Formula, Space group, System, Functional, Electron affinity χ [eV]
In₂SeS, "R3m, #160", "atomically thin sheet, number of layers: 2", rVV10, 4.93